r2SCAN+rVV10 gives AlMe2Cl adsorbed on Pt(111), with a quarter layer of O in fcc hollows (2×2) (coverage 0.94 per nm², intact) (remark: at best metastable, as a reacted form is lower in r2SCAN+rVV10) a net Bader charge on the adsorbate of 0.30 e and a work function change on adsorption of -0.10 eV.
rev-vdW-DF2 gives the MoHOCl2/Mo(110) adsorption system (remark: a pose with a barely broken bond is lower; some starts fell apart, so it may be short-lived) a net Bader charge on the adsorbate of -2.00 e, a work function change on adsorption (one adsorbate per 1.12 nm²) of -0.23 eV and a highest harmonic wavenumber of the adsorbate of 1115 cm-1.
r2SCAN+rVV10 gives EtOH adsorbed on bare C54-TiSi2(001) (coverage 0.64 × 10¹⁴ cm⁻², molecular state) (remark: the thin slab distorts; the surface is metastable, as it has a lower form) a net Bader charge on the adsorbate of -0.01 e and a work function change on adsorption of -0.60 eV.
rev-vdW-DF2 gives Al(CH3)2Cl* on Al/Ni-terminated NiAl(110) precovered with 8.5 CO/nm² (periodic surface cell of 0.94 square nanometres) a net Bader charge on the adsorbate of 0.07 e, a work function change on adsorption of -0.20 eV and a highest harmonic wavenumber of the adsorbate of 3021 cm-1.
r2SCAN+rVV10 gives AlCl3 adsorbed on amorphous Al2O3 with 7.2 F per nm² (coverage 0.90 per nm², intact) (remark: one small patch, and a learned potential made the glass; the surface is metastable, as it has a lower form; a bond of the surface opens) a net Bader charge on the adsorbate of 0.05 e and a vacuum level shift on adsorption of 0.56 eV.
r2SCAN+rVV10 predicts that SiMe4 adsorbed on hydroxylated hexagonal La2O3(0001), with 10.0 OH per nm² (coverage 0.83 × 10¹⁴ cm⁻², molecular state) (remark: one of several forms of this termination; the surface is metastable, as it has a lower form) has a net Bader charge on the adsorbate of -0.02 e and a vacuum level shift on adsorption of -0.02 eV.
r2SCAN+rVV10 predicts that acetic acid adsorbed on GaN(0001), with OH on three in four of the top Ga atoms and H2O on the rest (coverage 0.95 × 10¹⁴ cm⁻², molecular state) (remark: the slab has an unscreened polarization field; the surface is metastable, as it has a lower form) has a net Bader charge on the adsorbate of -0.04 e and a vacuum level shift on adsorption of 0.05 eV.
rev-vdW-DF2 predicts that OCCHCO adsorbed on Ru(10-11) has a net Bader charge on the adsorbate of -1.28 e, a work function change on adsorption (one adsorbate per 0.93 nm²) of 0.04 eV and a highest harmonic wavenumber of the adsorbate of 3030 cm-1.
r2SCAN+rVV10 predicts that MgCp2 adsorbed on fluorinated monoclinic ZrO2(-111), with 18.0 F per nm² (coverage 0.75 per nm², intact) (remark: partly dissociated, with a bond stretched by over 18%; the surface is metastable, as it has a lower form; a bond of the surface opens) has a net Bader charge on the adsorbate of 0.42 e and a vacuum level shift on adsorption of -0.20 eV.
r2SCAN+rVV10 gives NEt3 adsorbed on bare Cu(111) (coverage 1.14 × 10¹⁴ cm⁻², molecular state) a net Bader charge on the adsorbate of 0.11 e and a work function change on adsorption of -1.09 eV.
r2SCAN+rVV10 predicts that AlCl3 on clean RuAl(110) (coverage 1.00 × 10¹⁴ cm⁻², molecular state) (remark: at best metastable, as a reacted form is lower in r2SCAN+rVV10; some Bader basins are ill defined) has a net Bader charge on the adsorbate of -0.12 e.
r2SCAN+rVV10 gives Mo(NMe2)4 adsorbed on β-Si3N4(0001) with 6.0 F and 6.0 NH per nm² (coverage 0.67 × 10¹⁴ cm⁻², molecular state) a net Bader charge on the adsorbate of 0.05 e and a vacuum level shift on adsorption of -0.13 eV.
rev-vdW-DF2 gives CH2C(CH2)NH2 on Si-terminated CoSi2(111) a net Bader charge on the adsorbate of -0.55 e, a work function change on adsorption (one adsorbate per 1.12 nm²) of -1.16 eV and a highest harmonic wavenumber of the adsorbate of 3520 cm-1.
rev-vdW-DF2 predicts that the Rh(PF3)/Rh(211) adsorption system (remark: some starts fell apart, so it may be short-lived) has a net Bader charge on the adsorbate of -0.07 e, a work function change on adsorption (one adsorbate per 1.07 nm²) of 0.28 eV and a highest harmonic wavenumber of the adsorbate of 817 cm-1.
rev-vdW-DF2 gives CH2C(C)CHCHC adsorbed on Sc/Si-terminated ScSi(010) (axes c < a < b) a net Bader charge on the adsorbate of -3.40 e, a work function change on adsorption (one adsorbate per 1.16 nm²) of 0.47 eV and a highest harmonic wavenumber of the adsorbate of 3107 cm-1.
r2SCAN+rVV10 predicts that BH3 adsorbed on fluorinated monoclinic HfO2(-111), with 18.3 F per nm² (coverage 0.76 per nm², intact) (remark: the surface is metastable, as it has a lower form) has a net Bader charge on the adsorbate of 0.10 e and a vacuum level shift on adsorption of 0.17 eV.